## MgSe3Th (No. 63)
r2SCAN results
effective mass of electrons along the crystallographic c axis: 1.0 m_e
electron effective mass along a: 1.0 m_e
me* along b: 1.8 m_e

## FeGe2KO6 (No. 15)
r²SCAN+U results
CB effective mass me* at 13° from the a* direction: 22 m_e
electron effective mass me* at 13° from c: 48 m_e